{"compound": "lanthanum indium silicide (La₂InSi)", "space_group": "Amm2", "method": "r2SCAN", "EPC constant λ": 0.558, "conduction-electron mean free path at 300 K [nm]": 2.274}
{"compound": "In₃NAsSb", "space_group": "P3m1", "system": "uniaxial strain ∥ [11̄00]: +1%", "method": "PBEsol", "remark": "doubtful", "EPC constant λ": 0.414, "conduction-electron mean free path at 300 K [nm]": 5.787}
{"compound": "AgAl4", "space_group": "C2/m", "method": "PBEsol", "EPC constant λ": 0.450, "conduction-electron mean free path at 300 K [nm]": 13.38}
{"compound": "MgNbCuNi", "space_group": "F-43m", "method": "r2SCAN", "EPC constant λ": 0.294, "conduction-electron mean free path at 300 K [nm]": 5.531}
{"compound": "Ta₃NbW₂Ru₂ intermetallic", "space_group": "Pmm2", "method": "r2SCAN", "EPC constant λ": 0.217, "conduction-electron mean free path at 300 K [nm]": 17.25}
{"compound": "CaMg intermetallic", "space_group": "Pm3̄m", "system": "lattice fixed to that of CaZn", "method": "PBEsol", "EPC constant λ": 0.258, "conduction-electron mean free path at 300 K [nm]": 10.60}
{"compound": "Y₂AuPd intermetallic", "space_group": "Fm3̄m", "system": "lattice fixed to that of Y₂RhPd", "method": "PBEsol", "EPC constant λ": 0.705, "conduction-electron mean free path at 300 K [nm]": 4.354}
{"compound": "lutetium gold germanide (LuAuGe)", "space_group": "P6₃mc", "system": "uniaxial [11̄00] strain of +2%, laterally clamped", "method": "PBEsol", "remark": "doubtful", "EPC constant λ": 0.155, "conduction-electron mean free path at 300 K [nm]": 16.88}
{"compound": "Heusler HfNi₂Sn", "method": "PBEsol", "EPC constant λ": 0.530, "conduction-electron mean free path at 300 K [nm]": 3.901}
{"compound": "scandium gallium oxide (Sc₆Ga₂O)", "space_group": "Fm3̄m", "system": "lattice fixed to that of Sc₆Al₂O", "method": "r2SCAN", "EPC constant λ": 0.629, "conduction-electron mean free path at 300 K [nm]": 2.107}
{"compound": "molybdenum phosphide (MoP₂)", "space_group": "Cmc2₁", "system": "under +4.5% shear between [001] and [010]", "method": "PBEsol", "remark": "doubtful", "EPC constant λ": 0.181, "conduction-electron mean free path at 300 K [nm]": 15.88}
{"compound": "tungsten iridium germanide (WIrGe)", "space_group": "F4̄3m", "method": "r2SCAN", "EPC constant λ": 0.750, "conduction-electron mean free path at 300 K [nm]": 2.886}
{"compound": "PdSb2", "space_group": "Pnnm", "method": "r2SCAN", "EPC constant λ": 0.302, "conduction-electron mean free path at 300 K [nm]": 11.03}
{"compound": "MgIr2In", "space_group": "Fm-3m", "method": "PBEsol", "EPC constant λ": 0.113, "conduction-electron mean free path at 300 K [nm]": 34.57}
{"compound": "vanadium hafnium niobium carbide (VHf₂NbC₄)", "space_group": "Cmmm", "system": "lattice fixed to that of VTa₂NbC₄", "method": "PBEsol", "EPC constant λ": 0.738, "conduction-electron mean free path at 300 K [nm]": 4.098}
{"compound": "SrCdZn₂Sn intermetallic", "space_group": "Imm2", "method": "r2SCAN", "EPC constant λ": 0.580, "conduction-electron mean free path at 300 K [nm]": 6.601}
{"compound": "TiTaWCu intermetallic", "space_group": "F4̄3m", "method": "r2SCAN", "EPC constant λ": 0.524, "conduction-electron mean free path at 300 K [nm]": 3.611}
{"compound": "TaPt₂ intermetallic", "space_group": "Cmcm", "method": "PBEsol", "EPC constant λ": 0.352, "conduction-electron mean free path at 300 K [nm]": 8.049}
{"compound": "Al3Si", "space_group": "Pm-3m", "system": "on the lattice of Al3Ge", "method": "PBEsol", "EPC constant λ": 1.149, "conduction-electron mean free path at 300 K [nm]": 6.695}
{"compound": "Ga₂AlN₂P", "space_group": "P3m1", "system": "+2% biaxial strain parallel to (112̄0)", "method": "r2SCAN", "remark": "doubtful", "EPC constant λ": 0.111, "conduction-electron mean free path at 300 K [nm]": 49.34}
{"compound": "NbVRe2", "space_group": "Fm-3m", "method": "r2SCAN", "remark": "doubtful: two programs disagree under PBEsol", "EPC constant λ": 0.186}
{"compound": "EuGe2-type BaSi₂", "system": "-0.75% biaxial strain parallel to (112̄0)", "method": "PBEsol", "EPC constant λ": 0.427, "conduction-electron mean free path at 300 K [nm]": 7.732}
{"compound": "WNi₃ intermetallic", "space_group": "Pm3̄n", "method": "r2SCAN", "remark": "doubtful", "EPC constant λ": 0.183, "conduction-electron mean free path at 300 K [nm]": 22.73}
{"compound": "TaW2MoAs4", "space_group": "Pmm2", "system": "on the lattice of TaW2MoP4", "method": "PBEsol", "EPC constant λ": 0.272, "conduction-electron mean free path at 300 K [nm]": 8.556}